Crystal  System  Theory  Remark  ΔE_seg of the lowest-energy segregation site vs. the most stable bulk Ru site (negative = favourable) [eV]
O at the (213̄1) twin GB in Ru (hcp)  areal solute density 1.07 atoms/nm²  RPBE  the same calculation in r2SCAN missed its lab check  -1.95